First-principles data

MnReGa<sub>2</sub>Si<sub>2</sub> (Imma) by DFT (PBEsol) → bulk modulus B<sub>0</sub> 196 GPa
K<sub>3</sub>H<sub>2</sub>F (I4/mmm) by SevenNet-0 (machine-learned potential) → bulk modulus B<sub>0</sub> 24 GPa
FrScS<sub>2</sub> (P6<sub>3</sub>/mmc) by DFT (PBEsol) → bulk modulus B<sub>0</sub> 51 GPa
Ba<sub>2</sub>Rh<sub>2</sub>Si<sub>5</sub>Ge (Amm2) by DFT (PBEsol) → bulk modulus B<sub>0</sub> 99 GPa